Calculations on a Cu atom occupying an Au lattice site (Cu$_\text{Au}$) in Nb$_{3}$Au$_{2}$ (I4/mmm, tetragonal) (1 in 10) with r2SCAN yield a unit-cell edge length a of 3.389 Å, a c-axis length of 15.23 Å, an avg. dopant–NN distance (14 neighbors) of 2.990 Å and a relative change in mean atomic volume of -1.124 %.

Calculations on the (110) surface of NaCdAs (F$\bar{4}$3m, cubic) (13.8 Å film) with PET-OMAD-S (machine-learned potential) yield a surface energy γ of 0.36 J/m2.

Calculations on YBi$_{3}$Mo$_{4}$N$_{12}$ (C2, monoclinic) with r2SCAN yield a harmonic mean of the directional hole effective masses of 0.959 m_e, a median optical transition energy of 4.297 eV and a mixing energy relative to YMoN$_{3}$ and BiMoN$_{3}$ in the C2/c structure of 3.206 meV per atom.

With r2SCAN, we obtain for In3SbTe2 (Immm) an E$_{form}$ of -0.31 eV per atom.

With PBEsol, we obtain for the (11-20) surface of RaCa2Sb2 (P-3m1) (10.3 Å film) a surface energy γ of 0.60 J/m2.

Calculations on a neutral vacancy on the Zn sublattice (V$_\text{Zn}$) (site 2 of 3) in MgCd$_{4}$Zn$_{3}$O$_{8}$ (P3m1, trigonal) (48-atom cell, from the pure elements) with r2SCAN+D3(BJ) (remark: doubtful: it includes the strain energy of another functional's geometry) yield an E$_{form}$ of 5.66 eV.

With PBEsol, we obtain for FrRbK$_{2}$Br$_{2}$Cl$_{2}$ (P2/m, monoclinic) an electron effective mass of 0.38 m_e.

With PBEsol, we obtain for SrIr2Si2 (P4/nmm) an E$_{form}$ of -0.83 eV per atom.

With PET-OMat-S+D3(BJ) (machine-learned potential), we obtain for neutral Ga on the As site (Ga$_\text{As}$) (site 3 of 3) in GaAl$_{5}$P$_{3}$As$_{3}$ (Pm, monoclinic) (24-atom cell, from the pure elements) an E$_{form}$ of 2.96 eV.

With LDA, we obtain for the (110) surface of CaRu$_{2}$Ga$_{3}$ (Cmcm, orthorhombic) (18.1 Å film) (remark: doubtful: it includes the strain energy of another functional's geometry) a surface energy γ of 1.68 J/m2.

Calculations on the (10$\bar{1}$1) surface of In$_{2}$Te$_{3}$ (R$\bar{3}$c, rhombohedral) (9.2 Å film) with HSE03 (remark: doubtful: this k-mesh is coarse for a metal) yield an electron affinity (EA) of 4.87 eV.

Calculations on BaZrWN$_{4}$ (P2$_{1}$/m, monoclinic) with MS-PBEl yield a calculated maximum gap around the Fermi energy of 2.115 eV and a calculated energy gap between occupied and unoccupied states of 2.115 eV.